formula  case  functional  kinetic energy of the NH2 along the normal (at 75.41 fs) [eV]  kinetic energy of the NH2 along the normal (at 93.41 fs) [eV]
AlN(0001) with 0.75 ML NH₂ and 0.25 ML NH₃ on top Al sites  recoil ejection of NH2 from the surface, one run with NH₂ recoiling as a unit at an initial 5.31 eV along the outward normal, bound to the surface by 1 N–Al bond, its N starting 0.57 Å below the uppermost atom, 1.00 nm² supercell at 0 K  r2SCAN molecular dynamics  0.75  0.62